Computed values

According to r2SCAN+rVV10, a Cl atom (bonded to In, and to Hf of the surface; one of 2 alike) of intact adsorbed InCl3 on hydroxylated monoclinic HfO2(-111), with 2.3 terminal OH and 2.3 bridging OH per nm² (coverage 0.76 per nm²) has a Cl–In bond length of 2.47 angstrom, a Cl(adsorbate)-Hf(surface) bond distance of 2.71 angstrom and a vertical distance above the highest heavy atom of the adsorbate-free surface of 0.9 angstrom.